Relaxed structures from a DFT study of interstitial Al at the C core of the Lomer edge dislocation in SiC (F-43m)

They can include metastable forms and reference structures, such as a clean host or a free molecule. Learned potentials proposed many of the starting structures, and made any amorphous part.

The host after the guest has left (280 C and 280 Si atoms), relaxed in r2SCAN:
560
Lattice="15.3561 -15.482 -1.5404 15.3562 15.482 1.5401 0 0 12.3218" pbc="T T T"
Si 15.369 -13.804 0.007
C 17.006 -12.714 0.005
C 13.979 -12.621 0.016
Si 15.761 -9.39 0.005
Si 18.835 -9.438 0.005
Si 12.746 -9.323 0.003
Si 9.729 -9.223 -0.003
C 20.432 -8.351 0.006
C 14.282 -8.267 0.003
C 17.32 -8.299 0.005
C 8.187 -8.21 -0.002
C 11.27 -8.22 0
Si 6.651 -5.174 0
Si 9.723 -5.174 0
Si 12.726 -5.082 0.001
Si 15.719 -4.994 0.003
Si 18.807 -4.948 0.002
Si 21.942 -4.903 0.007
Si 25.144 -4.902 0.007
C 8.187 -4.187 0
C 5.184 -4.069 0.001
C 11.19 -4.069 0.001
C 14.149 -3.913 0.002
C 17.194 -3.862 0.003
C 20.321 -3.792 0.005
C 26.766 -3.792 0.005
Si 7.044 -1.05 0.001
Si 9.331 -1.05 0.001
Si 4.213 -0.68 0.002
Si 12.162 -0.68 0.002
Si 1.206 -0.581 0.003
Si 15.168 -0.581 0.003
Si 18.17 -0.507 0.006
Si 28.917 -0.507 0.006
Si 21.052 -0.289 0.03
Si 26.035 -0.289 0.03
C 23.543 -3.88 0.178
C 15.096 -14.898 1.541
Si 17.143 -11.624 1.547
C 18.773 -10.555 1.546
C 15.686 -10.478 1.549
C 12.688 -10.378 1.543
Si 8.187 -7.197 1.538
Si 11.269 -7.199 1.54
Si 14.286 -7.2 1.543
Si 17.324 -7.189 1.545
Si 20.427 -7.207 1.55
Si 23.543 -7.205 1.548
C 6.643 -6.188 1.54
C 9.732 -6.188 1.54
C 12.772 -6.128 1.542
C 15.782 -6.084 1.544
C 18.86 -6.072 1.545
Si 8.187 -3.184 1.542
Si 5.258 -3.027 1.542
Si 11.116 -3.027 1.542
Si 14.018 -2.829 1.544
Si 17.058 -2.765 1.546
Si 20.203 -2.674 1.545
Si 26.885 -2.674 1.545
Si 23.542 -2.502 1.467
C 6.774 -2.057 1.542
C 9.6 -2.057 1.542
C 3.947 -1.762 1.542
C 12.427 -1.762 1.542
C 15.429 -1.67 1.542
C 18.498 -1.605 1.541
C 28.59 -1.605 1.541
C 21.629 -1.426 1.52
C 25.458 -1.426 1.52
Si 6.253 1.437 1.544
Si 10.122 1.436 1.543
Si 3.081 1.603 1.544
Si 13.293 1.603 1.544
Si 16.362 1.678 1.548
Si 22.219 2.047 1.51
Si 24.868 2.047 1.51
C 8.187 2.411 1.544
C 4.801 2.659 1.544
C 11.574 2.659 1.544
C 14.724 2.768 1.546
C 20.67 3.037 1.539
C 26.417 3.037 1.539
C 23.544 3.256 1.501
Si 6.624 5.951 1.545
Si 9.75 5.951 1.545
Si 12.895 6.043 1.545
Si 15.97 6.091 1.546
Si 18.985 6.159 1.543
Si 22.001 6.259 1.537
C 8.187 7.115 1.546
C 11.299 7.131 1.546
C 14.41 7.182 1.545
C 17.449 7.215 1.543
C 20.46 7.262 1.54
Si 19.004 10.4 1.542
Si 12.924 10.534 1.542
Si 16.012 10.488 1.543
C 14.537 11.62 1.543
C 17.581 11.569 1.542
Si 14.104 -11.548 1.552
C 21.972 -6.05 1.555
Si 19.344 1.801 1.566
Si 27.743 1.801 1.566
C 17.752 2.861 1.556
Si 15.331 -13.816 3.084
C 16.984 -12.721 3.084
C 13.934 -12.646 3.085
Si 15.759 -9.39 3.086
Si 18.833 -9.439 3.087
Si 12.741 -9.324 3.081
Si 9.726 -9.229 3.072
C 20.431 -8.351 3.089
C 14.279 -8.267 3.083
C 17.32 -8.298 3.086
C 8.187 -8.213 3.076
C 11.266 -8.223 3.077
Si 6.651 -5.174 3.081
Si 9.723 -5.174 3.081
Si 12.727 -5.082 3.083
Si 15.722 -4.992 3.085
Si 18.809 -4.948 3.087
Si 21.957 -4.866 3.075
Si 25.13 -4.866 3.075
C 8.187 -4.187 3.082
C 5.183 -4.069 3.083
C 11.191 -4.069 3.082
C 14.152 -3.912 3.084
C 17.199 -3.862 3.086
C 20.32 -3.788 3.087
C 26.767 -3.788 3.087
C 23.543 -3.657 3.065
Si 7.04 -1.047 3.082
Si 9.335 -1.047 3.082
Si 4.191 -0.68 3.083
Si 12.183 -0.68 3.083
Si 1.149 -0.582 3.083
Si 15.226 -0.582 3.083
Si 18.322 -0.51 3.083
Si 28.765 -0.51 3.083
Si 21.507 -0.356 3.082
Si 25.58 -0.356 3.082
C 5.909 0.376 3.082
C 10.466 0.376 3.082
C 2.818 0.517 3.083
C 13.556 0.517 3.082
C 16.635 0.583 3.081
C 19.721 0.688 3.084
C 27.367 0.688 3.085
C 22.721 1.05 3.058
C 24.366 1.049 3.058
Si 8.187 3.582 3.085
Si 4.919 3.766 3.085
Si 11.456 3.765 3.085
Si 14.587 3.858 3.087
Si 17.627 3.934 3.092
Si 20.595 4.089 3.075
Si 26.492 4.089 3.076
Si 23.543 4.245 3.054
C 6.601 4.789 3.086
C 9.773 4.789 3.086
C 12.958 4.927 3.086
C 16.045 5.004 3.089
C 19.042 5.104 3.083
C 22.016 5.242 3.068
C 25.07 5.242 3.068
Si 11.304 8.275 3.09
Si 14.406 8.292 3.085
Si 17.445 8.282 3.084
Si 20.461 8.283 3.08
C 9.758 9.433 3.095
C 12.87 9.41 3.086
C 15.949 9.397 3.084
C 18.958 9.354 3.082
Si 14.673 12.717 3.086
Si 17.712 12.653 3.084
C 16.301 13.813 3.082
C 15.083 -14.902 4.625
Si 14.091 -11.557 4.621
Si 17.136 -11.628 4.623
C 18.767 -10.559 4.624
C 15.678 -10.483 4.622
C 12.683 -10.379 4.619
Si 8.187 -7.201 4.619
Si 11.268 -7.202 4.62
Si 14.287 -7.199 4.622
Si 17.327 -7.188 4.626
Si 20.435 -7.194 4.624
Si 23.543 -7.193 4.623
C 6.643 -6.19 4.621
C 9.731 -6.19 4.621
C 12.772 -6.129 4.622
C 15.784 -6.083 4.624
C 18.864 -6.069 4.627
C 21.989 -6.018 4.622
Si 8.187 -3.183 4.622
Si 5.254 -3.025 4.622
Si 11.12 -3.025 4.622
Si 14.031 -2.825 4.623
Si 17.084 -2.757 4.625
Si 20.244 -2.661 4.627
Si 26.844 -2.661 4.627
Si 23.543 -2.511 4.622
C 6.773 -2.056 4.622
C 9.601 -2.055 4.622
C 3.938 -1.762 4.623
C 12.437 -1.762 4.622
C 15.451 -1.67 4.623
C 18.543 -1.607 4.624
C 28.544 -1.607 4.624
C 21.756 -1.471 4.626
C 25.332 -1.471 4.626
Si 6.243 1.435 4.623
Si 10.131 1.435 4.623
Si 3.062 1.599 4.624
Si 13.313 1.599 4.624
Si 16.399 1.666 4.625
Si 19.419 1.762 4.626
Si 27.669 1.763 4.626
Si 22.25 2.072 4.606
Si 24.837 2.073 4.607
C 8.187 2.41 4.624
C 4.79 2.657 4.624
C 11.584 2.657 4.624
C 14.747 2.76 4.624
C 17.797 2.836 4.625
C 20.695 3.039 4.617
C 26.392 3.039 4.617
C 23.544 3.304 4.609
Si 6.624 5.951 4.626
Si 9.751 5.951 4.626
Si 12.897 6.043 4.627
Si 15.972 6.092 4.626
Si 18.989 6.158 4.621
Si 22.005 6.253 4.612
C 8.187 7.117 4.628
C 11.299 7.131 4.629
C 14.411 7.184 4.626
C 17.452 7.215 4.623
C 20.465 7.259 4.618
Si 19.003 10.4 4.623
Si 12.922 10.534 4.627
Si 16.009 10.489 4.625
C 14.532 11.62 4.627
C 17.578 11.569 4.624
Si 15.337 -13.812 6.163
C 16.987 -12.72 6.163
C 13.943 -12.638 6.159
Si 15.759 -9.391 6.161
Si 18.834 -9.438 6.161
Si 12.746 -9.321 6.157
Si 9.727 -9.226 6.161
C 14.282 -8.266 6.16
C 17.321 -8.299 6.163
C 20.432 -8.35 6.159
C 8.187 -8.213 6.161
C 11.268 -8.223 6.161
Si 6.651 -5.174 6.161
Si 9.724 -5.174 6.161
Si 12.73 -5.081 6.162
Si 15.727 -4.989 6.164
Si 18.817 -4.941 6.168
Si 21.963 -4.867 6.169
Si 25.123 -4.867 6.169
C 8.187 -4.187 6.161
C 5.182 -4.068 6.162
C 11.193 -4.068 6.162
C 14.157 -3.911 6.163
C 17.207 -3.857 6.166
C 20.332 -3.78 6.171
C 26.755 -3.781 6.171
C 23.543 -3.672 6.17
Si 7.039 -1.046 6.162
Si 9.336 -1.046 6.162
Si 4.186 -0.68 6.163
Si 12.189 -0.68 6.163
Si 1.138 -0.582 6.164
Si 15.237 -0.582 6.164
Si 18.34 -0.512 6.167
Si 28.747 -0.512 6.167
Si 21.537 -0.362 6.174
Si 25.55 -0.362 6.174
C 5.905 0.375 6.163
C 10.47 0.375 6.163
C 2.811 0.516 6.164
C 13.564 0.516 6.164
C 16.648 0.58 6.165
C 19.743 0.68 6.166
C 27.344 0.68 6.166
C 22.723 1.063 6.157
C 24.364 1.063 6.157
Si 8.187 3.581 6.164
Si 4.915 3.764 6.164
Si 11.459 3.764 6.164
Si 14.595 3.854 6.163
Si 17.64 3.925 6.161
Si 20.603 4.093 6.155
Si 26.484 4.093 6.155
Si 23.543 4.272 6.153
C 6.599 4.787 6.164
C 9.775 4.787 6.164
C 12.963 4.923 6.164
C 16.053 4.999 6.163
C 19.047 5.103 6.159
C 22.014 5.254 6.157
C 25.073 5.254 6.157
Si 11.295 8.288 6.164
Si 14.404 8.294 6.166
Si 17.443 8.283 6.162
Si 20.463 8.28 6.16
C 12.866 9.413 6.168
C 15.946 9.399 6.165
C 18.959 9.352 6.162
C 9.742 9.464 6.162
Si 14.647 12.725 6.165
Si 17.699 12.657 6.163
C 16.28 13.812 6.164
C 15.105 -14.894 7.706
Si 17.146 -11.623 7.701
Si 14.107 -11.548 7.697
C 18.775 -10.555 7.702
C 15.688 -10.479 7.7
C 12.698 -10.369 7.695
Si 8.187 -7.198 7.701
Si 11.271 -7.199 7.701
Si 14.288 -7.2 7.701
Si 17.327 -7.188 7.704
Si 20.43 -7.205 7.699
Si 23.543 -7.204 7.701
C 6.642 -6.19 7.701
C 9.732 -6.19 7.701
C 12.774 -6.128 7.701
C 15.784 -6.084 7.702
C 18.865 -6.069 7.706
C 21.974 -6.048 7.693
Si 8.187 -3.183 7.701
Si 5.254 -3.025 7.702
Si 11.12 -3.025 7.702
Si 14.031 -2.825 7.703
Si 17.084 -2.756 7.707
Si 20.245 -2.659 7.718
Si 26.842 -2.659 7.718
C 6.773 -2.056 7.702
C 9.601 -2.056 7.702
C 3.938 -1.762 7.703
C 12.436 -1.762 7.703
C 15.45 -1.669 7.705
C 18.541 -1.604 7.711
C 28.546 -1.604 7.711
C 21.746 -1.459 7.736
C 25.341 -1.459 7.736
Si 6.245 1.435 7.703
Si 10.13 1.435 7.703
Si 3.064 1.6 7.703
Si 13.31 1.6 7.703
Si 16.394 1.669 7.703
Si 19.403 1.778 7.696
Si 27.684 1.778 7.696
Si 22.248 2.084 7.693
Si 24.838 2.084 7.693
C 8.187 2.41 7.703
C 4.792 2.657 7.704
C 11.582 2.657 7.703
C 14.743 2.762 7.703
C 17.788 2.844 7.699
C 20.69 3.046 7.698
C 26.396 3.046 7.698
C 23.543 3.312 7.702
Si 6.624 5.952 7.702
Si 9.75 5.952 7.702
Si 12.896 6.044 7.701
Si 15.971 6.091 7.701
Si 18.985 6.161 7.697
Si 22.004 6.256 7.702
C 8.187 7.118 7.7
C 11.298 7.132 7.7
C 14.41 7.183 7.704
C 17.449 7.216 7.7
C 20.463 7.259 7.702
Si 19 10.401 7.702
Si 12.914 10.54 7.708
Si 16.004 10.492 7.704
C 14.524 11.625 7.706
C 17.574 11.571 7.703
Si 23.543 -2.503 7.753
C 23.544 -3.874 9.063
Si 15.374 -13.803 9.242
C 17.009 -12.713 9.243
C 13.981 -12.624 9.239
Si 15.762 -9.39 9.243
Si 18.836 -9.438 9.243
Si 12.747 -9.322 9.241
Si 9.73 -9.222 9.243
C 20.433 -8.351 9.243
C 14.283 -8.266 9.242
C 17.321 -8.299 9.243
C 8.187 -8.211 9.241
C 11.271 -8.22 9.241
Si 6.651 -5.174 9.241
Si 9.723 -5.174 9.241
Si 12.728 -5.082 9.241
Si 15.723 -4.993 9.243
Si 18.814 -4.943 9.249
Si 21.948 -4.899 9.244
Si 25.139 -4.899 9.244
C 8.187 -4.187 9.241
C 5.183 -4.069 9.241
C 11.191 -4.069 9.241
C 14.153 -3.913 9.242
C 17.199 -3.862 9.244
Si 7.04 -1.047 9.242
Si 9.334 -1.047 9.242
Si 4.194 -0.68 9.243
Si 12.181 -0.68 9.243
Si 1.154 -0.58 9.245
Si 15.22 -0.58 9.245
Si 18.31 -0.502 9.248
Si 28.778 -0.502 9.248
C 5.91 0.376 9.244
C 10.464 0.376 9.244
C 2.822 0.518 9.245
C 13.552 0.518 9.244
C 16.626 0.588 9.246
C 19.69 0.719 9.234
C 27.397 0.719 9.234
Si 8.187 3.583 9.242
Si 4.92 3.766 9.242
Si 11.454 3.766 9.242
Si 14.584 3.859 9.241
Si 17.624 3.934 9.237
Si 20.582 4.106 9.232
Si 26.505 4.106 9.232
C 6.602 4.79 9.242
C 9.773 4.79 9.242
C 12.956 4.927 9.242
C 16.043 5.003 9.24
C 19.033 5.113 9.236
C 22.013 5.247 9.247
C 25.074 5.247 9.247
Si 11.301 8.277 9.239
Si 14.404 8.294 9.244
Si 17.443 8.282 9.241
Si 20.46 8.283 9.241
C 9.757 9.434 9.234
C 12.866 9.413 9.247
C 15.946 9.398 9.243
C 18.957 9.353 9.241
Si 14.647 12.726 9.247
Si 17.7 12.656 9.244
C 16.281 13.813 9.245
C 20.331 -3.784 9.256
C 26.756 -3.784 9.256
Si 21.446 -0.309 9.252
Si 25.642 -0.309 9.252
C 22.71 1.071 9.251
C 24.377 1.07 9.251
Si 23.543 4.259 9.255
C 15.185 -14.887 10.785
Si 17.15 -11.622 10.785
Si 14.111 -11.546 10.787
C 18.776 -10.554 10.785
C 15.691 -10.478 10.785
C 12.697 -10.374 10.784
Si 8.187 -7.197 10.781
Si 11.271 -7.199 10.782
Si 14.287 -7.2 10.783
Si 17.325 -7.19 10.785
Si 20.429 -7.206 10.785
Si 23.543 -7.206 10.786
C 6.642 -6.189 10.781
C 9.732 -6.189 10.781
C 12.774 -6.128 10.782
C 15.783 -6.085 10.784
C 18.861 -6.074 10.785
C 21.977 -6.047 10.786
Si 8.187 -3.185 10.782
Si 5.259 -3.027 10.782
Si 11.115 -3.027 10.782
Si 14.016 -2.828 10.782
Si 17.053 -2.761 10.782
Si 20.222 -2.651 10.796
Si 26.865 -2.651 10.796
C 6.775 -2.057 10.782
C 9.599 -2.057 10.782
C 3.949 -1.762 10.784
C 12.425 -1.762 10.784
C 15.423 -1.668 10.785
C 18.481 -1.597 10.789
C 28.606 -1.597 10.789
C 21.457 -1.253 10.841
C 25.631 -1.252 10.841
Si 6.254 1.437 10.783
Si 10.12 1.437 10.783
Si 3.084 1.604 10.783
Si 13.291 1.604 10.783
Si 16.357 1.678 10.782
Si 19.342 1.799 10.781
Si 27.745 1.799 10.781
Si 22.179 2.103 10.764
Si 24.908 2.103 10.764
C 8.187 2.411 10.783
C 4.802 2.66 10.784
C 11.572 2.659 10.783
C 14.722 2.769 10.783
C 17.75 2.858 10.78
C 20.642 3.069 10.769
C 26.445 3.069 10.769
C 23.543 3.269 10.808
Si 6.625 5.951 10.784
Si 9.75 5.951 10.784
Si 12.894 6.044 10.783
Si 15.969 6.091 10.783
Si 18.983 6.16 10.781
Si 22 6.26 10.783
C 8.187 7.116 10.783
C 11.298 7.131 10.783
C 14.409 7.182 10.784
C 17.447 7.215 10.782
C 20.459 7.261 10.782
Si 19.002 10.4 10.782
Si 12.917 10.539 10.79
Si 16.008 10.489 10.783
C 14.532 11.62 10.784
C 17.578 11.569 10.783
Si 23.543 -0.166 11.683
C 5.922 0.378 12.324
C 10.453 0.378 12.324
C 2.852 0.521 12.325
C 13.523 0.521 12.325
C 16.545 0.595 12.325
C 22.236 1.027 12.269
C 24.851 1.027 12.269
Si 8.187 3.583 12.325
Si 4.923 3.766 12.325
Si 11.452 3.766 12.325
Si 14.58 3.86 12.325
Si 17.62 3.936 12.327
Si 20.585 4.099 12.324
Si 26.501 4.099 12.324
Si 23.543 4.267 12.32
C 6.603 4.79 12.325
C 9.772 4.79 12.325
C 12.954 4.928 12.325
C 16.04 5.004 12.325
C 19.034 5.108 12.324
C 22.01 5.25 12.321
C 25.077 5.251 12.321
Si 11.301 8.276 12.325
Si 14.406 8.291 12.325
Si 17.444 8.281 12.324
Si 20.46 8.283 12.322
C 9.753 9.436 12.326
C 12.869 9.408 12.326
C 15.948 9.397 12.324
C 18.957 9.354 12.322
Si 14.678 12.721 12.322
Si 17.715 12.653 12.323
C 16.308 13.814 12.325
C 19.461 0.744 12.353
C 27.626 0.744 12.353
